Simulation summary

1. BaCaBiI (barium calcium bismuth iodide) (R-3m): r2SCAN meta-GGA non-SOC r2SCAN band gap 2.06 eV
2. C7H8KNO3 (P21/c): r2SCAN+rVV10 Vzz(K) 1.65 ×10²¹ V/m², asymmetry parameter of the electric field gradient at K 0.53, modulus of the potassium nuclear quadrupole coupling e²Qq/h 2.41 MHz, highest nuclear quadrupole resonance frequency of potassium 1.26 MHz, Vzz(N) -7.87 ×10²¹ V/m², asymmetry parameter of the electric field gradient at N 0.31